Within G0W0 from r2SCAN, tripotassium arsenide [P6₃/mmc] is found to have a smallest direct energy gap from single-shot GW with r²SCAN orbitals and eigenvalues of 0.99 eV and a direct QP gap minus fundamental QP gap (G_0W_0 from r2SCAN) of 0.03 eV.
KCu₃Te₃ [Cmcm] was studied in r2SCAN+rVV10, where its magnetization M equals 0.00 μB/atom.
CsMnSbSe₃ [Cmc2₁] was studied in r2SCAN+rVV10, where its ΔEf equals -0.85 eV/atom.
Within r²SCAN, Mn₂VF₆ [P4₂/mnm] is found to have a maximum local moment m_max of 4.23 Bohr magnetons, a μ_0M_s of 0.00 T and an energy of the lowest non-ferromagnetic order relative to the ferromagnetic state of -21.4 meV per magnetic atom.
Within r2SCAN+U, FeMo₂O₆ [P4₂/mnm] is found to have a theoretical density of 5.71 g/cm^3 and an E_compound − E_competing phases of 7 meV atom⁻¹.
Within r²SCAN, Li₃CaMnN₃ [R-3] is found to have a magnetization M of 0.00 μB/atom.
Cs3PS3 [R3m] was studied in r2SCAN+rVV10, where its G equals 10 GPa and its E equals 26 GPa.
W₂CoNiSi₂ [Amm2] was studied in r²SCAN, where its V/N equals 12.0 Å^3/atom.
Within r2SCAN+rVV10, RbCrTi₃O₈ [P1] (remark: the magnetic order is undecided) is found to have a magnetization M of 0.23 μB/atom.
silver indium disulfide [Cm] was studied in GGA-PBE, where its theoretical density equals 2.32 g/cm^3, its E_compound − E_competing phases equals 110 meV atom⁻¹ and its cohesion energy equals 3.07 eV/atom. Measurements on AgInS2 (chalcopyrite, I-42d) find a density of 5 g/cm³ (low-temperature form).
Li₂Ti₂WOF₁₄ [Cc] was studied in HSE06, where its calculated Eg^dir equals 4.86 eV.
Within r²SCAN, BaLaMgScTe5 [Cmc21] is found to have a ΔEf of -1.62 eV/atom.
Within r2SCAN+rVV10, CsInBr₂ [Pmm2] is found to have a magnetization M of 0.00 μB/atom.
Within r2SCAN, quasi-harmonic to first order, BaIrSbF [P4/mmm] is found to have an αV/3 at 300 K (r2SCAN) of 12.5 10⁻⁶/K, a r2SCAN average linear TEC in the range 300–1000 K of 13.0 10⁻⁶/K and a mode-averaged Grüneisen parameter at 300 K calculated with the r²SCAN functional of 1.46.
Tl₂AgVS₄ [Fddd] (share: 13) was studied in PBE0 with 13% exact exchange, where its Eg (PBE0, α = 13%) equals 1.97 eV.
Within HSE06, caesium nickel bromide [Pm-3m] is found to have a calculated energy band gap of 2.34 eV.